crystal, case, functional, remark, TS bond length of the reacting Si–S pair [angstrom], TS bond length of the reacting I–Ti pair [angstrom], TS bond length of the reacting Si–I pair [angstrom]
TiN(100) (clean surface), "reaction [C4H9S]* + SiH2I2 → I* + [C4H9S]SiH2I* at a full inhibitor layer of butanethiol (bound by BuSH → C4H9S* + ½ H2; 5.6 per nm²), less one molecule per cell,, slab cell with a surface area of 1.78 nm²", r2SCAN+rVV10, other bonds change too; the reference layer relaxed to a lower form, 2.66, 2.91, 2.53